- Mo (Im-3m), impurity-diffusion jump of one silicon atom into a neighboring molybdenum vacancy, 2.73 Å jump with fractional vector 0.5, 0.5, 0.5: PBEsol (remark: not checked against measurements) saddle-point energy relative to the initial state 0.45 eV
- Ru (P63/mmc), impurity-diffusion jump of one antimony atom into a neighboring ruthenium vacancy, 2.7 Å jump with fractional vector 1, 1, 0: r2SCAN (remark: not checked against measurements) saddle-point energy relative to the initial state 0.93 eV
- Cu (Fm-3m), impurity-diffusion jump of one aluminum atom into a neighboring copper vacancy, 2.53 Å jump with fractional vector 0, 0.5, 0.5: RPBE (remark: not checked against measurements) saddle-point energy relative to the initial state 0.56 eV
- Al (Fm-3m), impurity-diffusion jump of one nickel atom into a neighboring aluminum vacancy, 2.83 Å jump with fractional vector 0, 0.5, 0.5: PBEsol (remark: not checked against measurements) saddle-point energy relative to the initial state 0.80 eV
- W (Im-3m), impurity-diffusion jump of one antimony atom into a neighboring tungsten vacancy, 2.74 Å jump with fractional vector 0.5, 0.5, 0.5: r2SCAN (remark: not checked against measurements) saddle-point energy relative to the initial state 0.57 eV
- iridium silicide IrSi (Pnma), jump of one matrix silicon atom into an adjacent vacant silicon site, 3.27 Å jump with fractional vector 0, -1, 0: RPBE (remark: not checked against measurements; the crystal distorts easily, so it may depend on the cell; may depend on the cell's size; the jump passes through an intermediate minimum) saddle-point energy relative to the initial state 1.26 eV
- Au (Fm-3m), jump of one solute W atom into a neighboring Au vacancy, 2.92 Å jump with fractional vector 0, 0.5, 0.5: PBEsol (remark: not checked against measurements; sensitive to the k-points; not relaxed in its magnetic state; may depend on the cell's size) saddle-point energy relative to the initial state 1.54 eV
- Ta (Im-3m), impurity-diffusion jump of one tungsten atom into a neighboring tantalum vacancy, 2.86 Å jump with fractional vector 0.5, 0.5, 0.5: r2SCAN (remark: not checked against measurements) saddle-point energy relative to the initial state 1.09 eV